Sb(NMe2)3 adsorbed on α-cristobalite SiO2(101) with 4.9 single silanols per nm², molecular adsorption, coverage 0.61 nm⁻²
functional: rev-vdW-DF2//r²SCAN+rVV10
remark: the same calculation in r2SCAN+rVV10 missed its lab check; at best metastable, as a reacted form is lower in r2SCAN+rVV10
binding energy to the surface (negative if bound): -1.03 eV

SiMe3(NMe2) adsorbed on Si(100)-(2×1), with one Cl on each dimer atom, molecular adsorption, coverage 0.85 nm⁻²
functional: ωB97M-V//r²SCAN+rVV10
remark: not checked against measurements
binding energy to the surface (negative if bound): -0.50 eV